Computed values

Calculations on a freestanding (100)-oriented Hf$_{0.5}$Zr$_{0.5}$O$_2$ thin film 6 cation layers thick, cut from the ferroelectric orthorhombic Pca2_1 phase (polar axis c, Hf and Zr in alternate planes, 1×2 cell, bare, doped with 1 La for Hf and 1 interstitial H per 51 Å² cell, dopants in the middle layers) with PBEsol on r2SCAN+rVV10 geometries (remark: not checked against measurements; its sign can depend on which middle layer the dopants took) yield a change in vacuum level difference upon doping (initially higher-E$_{vac}$ face minus initially lower-E$_{vac}$ face) of -0.18 eV.

Calculations on an In atom (bonded to 5 O at 2.04 to 2.31 Å) in amorphous mixed oxide of indium, gallium and zinc in the atomic proportions 4:2:3 (pristine, quenched model 4) with r2SCAN (remark: such values missed their lab check, which had only other elements; a learned potential made the glass) yield a ¹¹⁵In quadrupole coupling C_Q (eQV_zz/h) of -234 MHz and an EFG asymmetry parameter η of 0.83.

With r2SCAN+rVV10, we obtain for the reaction Si-H + H2S → Si-SH + H2 of one molecule with one Si-H bond in hydrogenated amorphous silicon carbonitride (SiCN:H) with 39% H (modelled as Si36N22C28H54) (at one 1.5 Å bond picked for a low product, with the attacked Si bonded to 1 H, 1 N and 2 C, and the leaving H to 1 Si, with the molecule beside it, before it reacts) (remark: the glass is a bond-switching model) a leaving-group distance d(Si–H_lg) at the attacked Si of 1.50 Å, a Si–S distance (attacked atom to the molecule's S) of 7.00 Å, a separation of the migrating hydrogen from the molecule-derived sulfur of 1.34 Å and a H(leaving)–H(transferred) distance of 6.49 Å.

With transition-state theory on rev-vdW-DF2//r2SCAN+rVV10 (no better than guessing on published processes), we obtain for the initial uptake of SiH3(NSi2H6) after the inhibitor (dimethylamino)trimethylsilane (100 Pa; a layer with a one-molecule gap in each cell wherever it stays) on clean W(110) vs. a-Si$_3$N$_4$ bearing 4.3 NH$_2$/nm² and 4.3 NH/nm² (at 10 Pa precursor) (remark: this method missed its lab check on sticking probabilities; first steps on ideal surfaces, not a film's selectivity; one patch of a glass that a learned potential made; the slab has a lower form; this approach missed its lab check on selectivity; uptake on Si3N4 may be too low; uptake on W(110) may be too high) a log10 uptake rate on W(110) minus log10 uptake rate on Si$_3$N$_4$ at 150 °C of 9.9, a log10 uptake rate on W(110) minus log10 uptake rate on Si$_3$N$_4$ at 250 °C of 9.0 and a log10 uptake rate on W(110) minus log10 uptake rate on Si$_3$N$_4$ at 350 °C of 8.4.

Calculations on C$_6$H$_6$* dissociation to cyclo[CCHCHCHCHCH]* and H* over Rh(111) with RPBE//rev-vdW-DF2 yield an E$_{TS}$ − E$_{IS}$, with the adsorbed reactant as initial state of 1.21 eV and an energy of the activated complex relative to the reactant in the gas phase of 0.60 eV.

Calculations on three-step thermal ALD of Mo on the Mo(110) surface with sequential Mo(C$_6$H$_6$)(CO)$_3$, O$_2$ and NH$_3$ exposures (doses: 10 Pa for 2 s then 100 Pa for 10 s then 100 Pa for 10 s, with 5 s purges) with a mean-field microkinetic model on r2SCAN+rVV10//rev-vdW-DF2 (worse than guessing on published processes) (remark: this model missed its lab check; the model has no sink for the precursor's carbon, so any that stays limits growth; saturation is unsure, as dense layers rebuild the surface; no growth of Mo, with solid MoO2 favoured; that may be false, as this functional puts deposition too far uphill; the lack of growth may be false, as a ligand can't leave in the model) yield a net growth per cycle (GPC) of Mo at 100 °C of 0.00 atoms/nm² and a net growth per cycle (GPC) of Mo at 200 °C of 0.00 atoms/nm².

Calculations on gaseous Ir(acac)(CO)⁺ (cation of: (acetylacetonato)(carbonyl)iridium) with ωB97M-V//ωB97X-D3(BJ) yield a ground-state 2S + 1 value of 2.

With PBE0-D3(BJ), we obtain for the gas-phase reaction Al(MeCp)(CH3)2 → Al(CH3)2 + MeCp (remark: not checked against measurements) a Δ$_r$H(298 K) of 317.1 kJ/mol and an entropy of reaction at 298 K and 1 bar of 189 J/(mol K).

Calculations on a Hf atom (in C8H21HfN2O; bonded to 2 N and O, and to 2 O of the surface) of the adsorbed product of the step O-Hf(NEt2)3* + H2O → O-Hf(NEt2)2(OH)* + HNEt2 (earlier: Hf(NEt2)4 binds at O-H and loses NEt2 as HNEt2) on hydroxylated monoclinic HfO2(-111), with 2.3 terminal OH and 2.3 bridging OH per nm² (coverage 0.76 per nm²) with r2SCAN ΔSCF on r2SCAN+rVV10 geometries (remark: not checked against measurements; the product may have lower forms; less sure for a transition metal in a compound) yield a core-level Hf 4f7/2 binding-energy shift (relative to Hf bonded to 4 N in gaseous Hf(NEt2)4) of 0.84 eV, an initial-state part of the Hf 4f7/2 shift (relative to Hf bonded to 4 N in gaseous Hf(NEt2)4) of 1.48 eV and a final-state (screening) part of the Hf 4f7/2 shift (relative to Hf bonded to 4 N in gaseous Hf(NEt2)4) of -0.64 eV.

With r2SCAN+rVV10, we obtain for the clean TiN(100) surface with an adsorbed Au_2 cluster (most stable horizontal arrangement) (remark: the program warned about an electronic state) a closest Au···Au contact within the cluster of 2.82 Å, a distance to the nearest surface Ti atom of 2.55 Å, an overall charge state of the cluster from Bader charge analysis of -1.09 e, a total Hirshfeld spin moment of the cluster of 0.0 Bohr magnetons and an adhesion energy relative to the free cluster frozen in its supported geometry (positive = bound) of 3.73 eV.

Calculations on the Σ39 (111) twist grain boundary in fcc Ir with r2SCAN (remark: not checked against measurements) yield a work of separation of the interface of 4.16 J/m².

Calculations on zb-GaN:Mg,Zr with Mg on 12.5% and Zr on 12.5% of cation sites (zero stress, one Ga$_{36}$Mg$_6$Zr$_6$N$_{48}$ special quasirandom structure (SQS)) with r2SCAN (remark: not checked against measurements) yield an E − E$_{wz}$ of 19.6 meV per formula unit.

Calculations on the reaction SiHI2* → SiHI* + I* on Si-terminated NbSi2(10-12) with r2SCAN+rVV10//rev-vdW-DF2 (remark: the same calculation in rev-vdW-DF2 missed its lab check; no saddle, as the path falls straight to the products; the top lies below the separated reactants or products) yield a barrier along the proposed path, relative to the adsorbed reactant of -0.04 eV.

With r2SCAN+rVV10, we obtain for a free-standing (100) film of 6 cation layers cut from polar orthorhombic (Pca21) ZrO2 (polar axis c, at +1.5% biaxial strain, bare) (remark: not checked against measurements; it may have no barrier to the lower form; only metastable) a ⟨d$_M$–O⟩ for surface μ_2-O of 2.04 Å, an average q$_{Bader}$ of surface O bound to 2 cations of -1.27 e, a ⟨d$_M$–O⟩ for surface μ_3-O of 2.12 Å, an average q$_{Bader}$ of surface O bound to 3 cations of -1.33 e, a ⟨d$_M$–O⟩ for surface μ_4-O of 2.26 Å and an average q$_{Bader}$ of surface O bound to 4 cations of -1.35 e.

With binary-encounter-Bethe (BEB) theory on Hartree-Fock orbitals with an ωB97M-V threshold, we obtain for gaseous MoCpBr (name: bromo(cyclopentadienyl)molybdenum) (remark: not checked against measurements; Hartree-Fock's electronic state may differ from DFT's) a peak electron-impact TICS of 19.7 Å² and a peak position of the electron-impact ionization cross section of 70 eV.

With HSE06 ΔSCF on r2SCAN+rVV10 geometries, we obtain for a Zr atom (in C4H14N3Zr; bonded to 3 N, and to 2 N of the surface) of the adsorbed product of the step N-Zr(NMe2)3* + NH3 → N-Zr(NH2)(NMe2)2* + HNMe2 (earlier: Zr(NMe2)4 binds at N-H and loses NMe2 as HNMe2) on β-Si3N4(0001) with 6.0 NH2 and 6.0 NH per nm² (coverage 0.67 per nm²) (remark: not checked against measurements; the product may have lower forms; less sure for a transition metal in a compound) a core-level Zr 3d5/2 binding-energy shift (relative to Zr bonded to 4 N in gaseous Zr(NMe2)4) of -1.08 eV.

Calculations on RuO4 adsorbed on a full inhibitor layer of HCOOH (bound by HCOOH + OH* → CHO2* + H2O; 1.4 per nm²) on model SiOCH: methylated a-SiO$_2$, 2.8 Si-CH$_3$ nm⁻², 1.4 OH nm⁻² (surface cell area 1.45 nm²) with HSE06-D3(BJ)//r2SCAN+rVV10 (remark: not checked against measurements; one patch of a glass that a learned potential made; the slab may have a lower form) yield an adsorption energy of the intact molecule, negative when bound of -0.60 eV.

As measured, MoC (P-6m2) has a formation enthalpy of -8.4 kJ/mol (simple hexagonal, 298 K). Calculations on gamma-molybdenum monocarbide in #187 with r2SCAN+rVV10//rev-vdW-DF2 (remark: not checked against measurements) yield an E$_{form}$ of -0.19 eV per atom.

Calculations on an isolated neutral Al–Zn atom pair (lowest electronic state identified) with scalar-relativistic r2SCAN yield a highest occupied molecular orbital energy at a separation of 0.2 Å of -3.86 eV, a highest occupied molecular orbital energy at a separation of 0.25 Å of -3.10 eV, a highest occupied molecular orbital energy at a separation of 0.3 Å of -3.10 eV, a highest occupied molecular orbital energy at a separation of 0.35 Å of -3.34 eV, a highest occupied molecular orbital energy at a separation of 0.4 Å of -4.43 eV and a highest occupied molecular orbital energy at a separation of 0.45 Å of -5.68 eV.

Calculations on an H atom (neighbours Ga at 1.69 Å (which has 4 O), Ga at 1.82 Å (4 O); nearest O at 2.65 and 2.68 Å) at an O vacancy holding one H (charge 0; as H on metal; the missing O was bonded to 3 Ga; nearest metals Ga at 1.9 Å, Ga at 1.9 Å, Ga at 2.0 Å, Ga at 3.1 Å and Ga at 3.6 Å) in amorphous In-Ga oxide (In:Ga = 1:5) with r2SCAN (remark: a learned potential made the glass; this form is never the stable one in HSE06) yield a s-projected atomic spin population (PAW sphere) of 0.021 electrons.

With ωB97M-V//ωB97X-D3(BJ), we obtain for the gas-phase oxidative-addition pathway from PtCl2(CO) + HCl to PtHCl3(CO) a quantum tunnelling correction factor at 100 °C from the Eckart model for the highest transition state of 1.3, a quantum tunnelling correction factor at 200 °C from the Eckart model for the highest transition state of 1.2, a quantum tunnelling correction factor at 300 °C from the Eckart model for the highest transition state of 1.1 and a quantum tunnelling correction factor at 400 °C from the Eckart model for the highest transition state of 1.1.

Calculations on the gas-phase ion-pair formation e⁻ + NiPr2 → NiPr⁺ (rearranged) + iPr⁻ + e⁻ (parent molecule: diisopropylaminyl radical) with r2SCAN-D4//ωB97X-D3(BJ) (remark: not checked against measurements) yield a reaction threshold energy from thermochemistry at 0 K of 9.58 eV.

Calculations on Gd on In's site in ZnInGaO4 in R3m (with the pure elements as reservoirs) with r2SCAN with HSE06 band edges (remark: the guest's 4f shell is frozen; not checked against measurements) yield a midgap formation energy of -4.22 eV and a most stable charge state with the Fermi level at midgap of 0.00 e.

Calculations on polar o-Hf$_{0.5}$Zr$_{0.5}$O$_2$ co-doped on the cation sublattice with Ga (6.25%) and Ta (6.25%) (stress-free, one Hf$_{14}$Zr$_{14}$Ga$_2$Ta$_2$O$_{64}$ SQS, homogeneous ferroelectric reversal, oxygen shifting across the cation planes via the Pbcm phase) with r2SCAN+rVV10 (remark: not checked against measurements) yield a switching barrier E$_b$ of 140.7 meV per formula unit, an energy of the switched state relative to the initial state, with the dopant sites unchanged of 3.1 meV per formula unit and a half of the polarisation reversal 2P_s along the c-axis of 72.3 μC cm⁻².